DFT results

crystal & case & theory & remark & core-level Sb 3d5/2 binding-energy shift (relative to Sb bonded to 3 Si in gaseous Sb(SiMe3)3) [eV] \\
\hline
α-cristobalite SiO2(101) with 4.9 Q³ silanols/nm² & Sb atom (in C6H18Cl2GeSbSi2; bonded to Ge and 2 Si) of the adsorbed product of the step O-GeCl3* + Sb(SiMe3)3 → O-GeCl2(Sb(SiMe3)2)* + SiMe3Cl (earlier: GeCl4 binds at O-H and loses Cl as HCl), θ = 0.61 nm⁻² & PBEsol ΔSCF on r2SCAN+rVV10 geometries & not checked against measurements; the product may have lower forms; less sure, as electrons probably drifted into a level that the hole pulls down & 0.91 \\